[r2SCAN] orthorhombic Mg2 S4 Th1 (Cmmm, no. 65): density = 4.237 g/cm³, mean distance to the nearest neighbour = 2.718 Å, lattice constant a = 7.432 Å, lattice constant b = 10.82 Å, lattice constant c = 3.984 Å, mean distance from the Mg site to its 6 nearest neighbours = 2.718 Å
[SevenNet-0 (machine-learned potential)] tetragonal Ge1 O1 Sc1 (P4/nmm, no. 129) (remark: doubtful: it relaxed to a cell whose proportions differ from the given one's by over 8%): energy of formation = -1.9 eV per atom
[PBEsol] trigonal Al3 As2 Ga3 Sb4 (P3m1, no. 156): shear modulus (Hill average) = 30.04 GPa, Young's modulus (Hill average) = 76.44 GPa, elastic constant C11 = 97.67 GPa, elastic constant C12 = 38.75 GPa, elastic constant C13 = 27.28 GPa, elastic constant C33 = 122.5 GPa
[r2SCAN] trigonal Mg2 O3 Sr1 (P-3m1, no. 164): elastic constant C13 = 65.77 GPa, elastic constant C33 = 297.1 GPa, elastic constant C44 = 89.85 GPa, Poisson's ratio (Hill average) = 0.246, longitudinal speed of sound in a polycrystal = 7.372 km/s, transverse speed of sound in a polycrystal = 4.277 km/s